DFT results

At the DFT (r2SCAN) level, a Ga atom (bonded to 5 O; 2.43 Å from the defect) at interstitial H (charge -1; as a hydroxyl; nearest metals Ga at 2.4 Å, Zn at 2.5 Å, Zn at 2.5 Å, Zn at 2.6 Å and Zn at 3.0 Å) in non-crystalline Ga-Zn oxide of metal composition Ga:Zn = 1:2 (remark: such values missed their lab check; a learned potential made the glass; it may ionize in a larger cell; metals trap two of the electrons, and in HSE06 such forms are almost never as stable as charge +1) shows a C_Q(⁷¹Ga) of -26.9 MHz and a η_Q of 0.29.
According to DFT (r2SCAN), Ge-site-doped SiGe (F-43m) with 3.7×10²⁰ Sb atoms per cm³ (1.56% of that sublattice) (chemically ordered alloy, periodic neutral impurities, r2SCAN lattice of the undoped host, spin-orbit coupling neglected) (remark: not checked against measurements) has an electron Fermi energy (E_F − E_c) with the donors replaced by host atoms and their electrons compensated by jellium of 0.150 eV.
At the DFT (r2SCAN) level, an O atom (bonded to 2 In and 1 Zn at 1.90 to 2.08 Å) in a-In–Ga–Zn–O with cation ratio In:Ga:Zn = 2:1:2 (quenched sample no. 1, free of defects) (remark: such values missed their lab check; a learned potential made the glass) shows a ¹⁷O quadrupolar coupling constant C_Q of 5.77 MHz and a η_Q of 0.14.
According to r2SCAN+rVV10, a vacuum-separated ZrO₂ (111) slab containing 5 cation planes and constructed from the nonpolar orthorhombic structure (space group Pbcn) (4 adsorbed H₂O per face per 48 Å² surface unit cell, indices based on a 5.0 × 5.6 × 5.2 Å unit cell) (remark: not checked against measurements; the Pbcn crystal isn't quite a minimum; some molecules are loosely bound and turn easily; sensitive to the arrangement of H; the k-mesh can miss a band edge) has an average bulk-based EA of the two surfaces of 2.11 eV.
According to r2SCAN+rVV10, a wurtzite AlN(0001) film sandwiched between two Rh(110) electrodes under short-circuit boundary conditions (single-domain film of 8 cation layers, abrupt interfaces, fcc-Rh coherently strained to the film) (remark: not checked against measurements) has an algebraically smaller principal strain of the electrode made commensurate with the film (compression negative) of 0.1 % and a max. principal electrode strain for lattice matching to the film (tensile > 0) of 2.1 %.
At the B2GP-PLYP-D3(BJ)//ωB97X-D3(BJ) level, gaseous Nb(NMe2)2 (name: bis(dimethylamido)niobium) (remark: not checked against measurements; spin-contaminated) shows a vertical electron affinity EA_v of 0.06 eV, an EA (adiabatic) of 0.14 eV and a VDE of the anion of 0.16 eV.
According to r2SCAN with semicore states, an O atom (bonded to 1 In and 2 Zn at 1.90 to 2.22 Å) in a-In–Ga–Zn–O with cation ratio In:Ga:Zn = 5:1:6 (quenched sample no. 4, free of defects) (remark: such values missed their lab check; a learned potential made the glass) has a ¹⁷O quadrupolar coupling constant C_Q of -3.26 MHz.
At the harmonic transition-state theory on RPBE//rev-vdW-DF2 level, the surface reaction PO_ad → O_ad + P_ad on the mixed Ru–Si termination of RuSi(110) (structure type CsCl) shows a log10 k_fwd (s⁻¹) at 200 °C of 3.1, a log10 k_fwd (s⁻¹) at 300 °C of 4.9, a log10 k_fwd (s⁻¹) at 400 °C of 6.1 and a log10 of the backward rate constant in site⁻¹ s⁻¹ at 300 °C and unit coverages of 6.6.
According to r2SCAN+rVV10, the etch step (*Si)3Si(OH) + HBr(g) → (*Si)3SiBr + H2O(g) (HBr replacing OH) on OH-passivated Si(111) with one OH per outermost Si atom (1.15 nm² surface cell) (remark: the saddle covers only a later part of the step) has a Si-Br distance at the transition state (a bond that the reaction forms) of 2.82 Å, a O-H distance at the transition state (a bond that the reaction forms) of 0.99 Å, a bromine–hydrogen separation in the transition state for the bond that breaks of 3.09 Å and a silicon–oxygen separation in the transition state for the bond that breaks of 1.92 Å.
According to B2GP-PLYP-D3(BJ)//ωB97X-D3(BJ), the gas-phase dissociation RuMeF → RuF + CH3 (remark: not checked against measurements) has a bond dissociation energy at 0 K of 2.47 eV.
At the DFT (r2SCAN) level, the Si-H pair (Si_In–Hᵢ) in bixbyite indium oxide in Ia-3 (In site (6 × O, 2.13–2.23 Å), q = +2) (remark: such values missed their lab check, which had only other elements) shows an initial-state In 3d core-level binding-energy shift relative to the perfect crystal (single atom 2.3 Å from the defect center, lower value of the 2 inequivalent sites at that distance) of 0.78 eV, an initial-state In 3d core-level shift (CLS, binding-energy scale) from pristine bulk for one atom in the shell 2.3 Å from the defect center, higher in value of the shell's 2 site classes of 0.98 eV, an In 3d XPS binding energy shift from the pristine host (initial-state approximation, one atom 2.4 Å away from the defect center) of 1.00 eV, an In 3d XPS binding energy shift from the pristine host (initial-state approximation, one atom 4.0 Å away from the defect center) of 0.91 eV, an In 3d XPS binding energy shift from the pristine host (initial-state approximation, one atom 4.4 Å away from the defect center) of 0.51 eV and an In 3d XPS binding energy shift from the pristine host (initial-state approximation, one atom 4.5 Å away from the defect center) of 0.47 eV.
According to ωB97X-D3(BJ), gaseous InMe2(OiPr)⁻ (doublet, anion of: isopropoxodimethylindium) has a ZPE of 4.528 eV.
At the r2SCAN on r2SCAN+rVV10 geometries level, the adsorbed product of the step aniline → NHPh* + H* (aniline dissociates at a bond to H) on pristine ruthenium (0001) substrate (adsorbed at an areal density of 0.99/nm²) (remark: the product may have lower forms) shows a WF after adsorption of 4.14 eV.
According to scalar-relativistic r2SCAN, a pair of neutral Li and F atoms in vacuum (lowest state found, E(AB) − E(A) − E(B)) (remark: not checked against measurements) has an interaction energy at a separation of 0.6 Å of 52.95 eV, an interaction energy at a separation of 0.7 Å of 32.84 eV, an interaction energy at a separation of 0.8 Å of 18.19 eV, an interaction energy at a separation of 0.9 Å of 8.383 eV, an interaction energy at a separation of 1 Å of 2.208 eV and an interaction energy at a separation of 1.1 Å of -1.527 eV.
At the rev-vdW-DF2//r2SCAN+rVV10 level, SiHMe3 adsorbed on chlorinated monoclinic HfO2(-111), with 2.3 terminal Cl and 6.9 bridging Cl per nm² (coverage 0.76 per nm², intact) (remark: not checked against measurements) shows an adsorbate binding energy E_b (more negative = stronger binding) of -0.37 eV.
According to scalar-relativistic r2SCAN, a pair of neutral Sc and Sr atoms in vacuum (lowest-energy spin-unrestricted solution found) has a twice the total spin projection (2S_z) at 0.7 Å of 3, a twice the total spin projection (2S_z) at 0.8 Å of 3, a twice the total spin projection (2S_z) at 0.9 Å of 3, a twice the total spin projection (2S_z) at 1 Å of 3, a twice the total spin projection (2S_z) at 1.1 Å of 5 and a twice the total spin projection (2S_z) at 1.2 Å of 3.